AsGa (F-43m, cubic), oxygen interstitial at the Ga-core Lomer edge dislocation, Burgers vector 1/2⟨110⟩, line along ⟨110⟩, glide plane (001), core structure: 5/7 ring, one defect per 16.0 Å of line by r2SCAN meta-GGA (remark: this method missed its lab check in Si; may be much too strong, as the cell's other dislocations add to the shear; the clean dislocation would itself be charged; the crystal between the cell's cores is strongly sheared) => binding energy to the dislocation in charge state 0 (positive = attractive) 1.63 eV
GaN (P63mc, hexagonal), substitutional Sc on the Ga site at a pure-edge threading dislocation (b = a), Burgers vector 1/3⟨11-20⟩, line along [0001], glide plane (1-100), core structure: 5/7 ring, one defect per 10.4 Å of line by HSE06 on r2SCAN geometries (remark: the same calculation in r2SCAN missed its lab check in Si) => dislocation binding energy for a Fermi level 1.6 eV above the valence band maximum, positive if attractive 0.99 eV, dislocation binding energy for a Fermi level 2.8 eV above the valence band maximum, positive if attractive 1.26 eV
Si (Fd-3m), interstitial K at the Frank partial of vacancy type, Burgers vector 1/3⟨111⟩, line along ⟨110⟩, fault plane (111), core structure: 5/7 ring, with every atom fourfold, one defect per 15.4 Å of line by r2SCAN meta-GGA (remark: this method missed its lab check) => binding energy to the dislocation in charge state +1 (positive = attractive) 4.31 eV
CSi (F-43m, cubic), Sc_Si substitutional defect at a 90° Shockley partial with C core, Burgers vector 1/6⟨112⟩, line along ⟨110⟩, glide plane (111), core structure: glide set, with the double-period reconstruction, one defect per 12.3 Å of line by HSE06 on r2SCAN geometries (remark: the same calculation in r2SCAN missed its lab check in Si) => dislocation binding energy for a Fermi level 0.55 eV above the valence band maximum, positive if attractive 2.12 eV, dislocation binding energy for a Fermi level 2.23 eV above the valence band maximum, positive if attractive 1.46 eV
AlAs (F-43m, cubic), H interstitial at the As-core 30° Shockley partial dislocation, Burgers vector 1/6⟨112⟩, line along ⟨110⟩, glide plane (111), core structure: glide set, with its core atoms paired along the line, one defect per 16.1 Å of line by dielectric-dependent r2SCAN hybrid on r2SCAN geometries (remark: the same calculation in r2SCAN missed its lab check in Si; includes the potential of a charged line, which depends on the cell) => binding energy to the dislocation in charge state -1 (positive = attractive) 1.50 eV
GaSb (F-43m), interstitial Be at the Ga core of the 90° Shockley partial, Burgers vector 1/6⟨112⟩, line along ⟨110⟩, glide plane (111), core structure: glide set, with the double-period reconstruction, one defect per 17.3 Å of line by dielectric-dependent r2SCAN hybrid on r2SCAN geometries (remark: the same calculation in r2SCAN missed its lab check in Si; the core shifts or is rebuilt, so it depends on the defects' spacing; an electronic state is unsure) => binding energy to the dislocation in charge state 0 (positive = attractive) 0.61 eV
GaP (F-43m, cubic), Ga-site As in the core of the 30° Ga-core Shockley partial, Burgers vector 1/6⟨112⟩, line along ⟨110⟩, glide plane (111), core structure: glide set, with its core atoms paired along the line, one defect per 15.4 Å of line by HSE06 on r2SCAN geometries (remark: the same calculation in r2SCAN missed its lab check in Si; includes the potential of a charged line, which depends on the cell) => dislocation binding energy for a Fermi level 0.71 eV above the valence band maximum, positive if attractive 1.97 eV, dislocation binding energy for a Fermi level 1.96 eV above the valence band maximum, positive if attractive 1.26 eV
AlSb (F-43m), Ga on Al's site at the Al core of the 30° Shockley partial, Burgers vector 1/6⟨112⟩, line along ⟨110⟩, glide plane (111), core structure: glide set, with its core atoms paired along the line, one defect per 17.5 Å of line by r2SCAN meta-GGA (remark: this method missed its lab check in Si) => binding energy to the dislocation in charge state 0 (positive = attractive) 0.21 eV